t-phase ZrO2 (P42/nmc) with 3.12% Be (cation-site basis) and 1.56% compensating O vacancies (O-site basis), clamped to the polar phase's (111) plane at 0% biaxial strain, in its own lowest orientation, one quasi-random Zr31BeO63 cell by r2SCAN+rVV10 -> mean bond length around Zr 2.146 Å
La-substituted polar orthorhombic ZrO2 with La on 6.25% of cation sites and 1.56% of the O sites vacant to compensate it, (111) film at +2% biaxial strain, one quasi-random Zr30La2O63 cell by r2SCAN+rVV10 -> mean bond length around Zr 2.150 Å